{"compound": "TiSi2", "space_group": "Cmcm, no. 63", "system": "additional atom of germanium, having taken the site of one Si, which it pushed off", "method": "r2SCAN meta-GGA", "magnetic moment of Ge [μB]": 0, "relaxation volume [Å³]": 22.8, "shortest Ge-Si distance [Å]": 2.43, "shortest Ge-Ti distance [Å]": 2.60}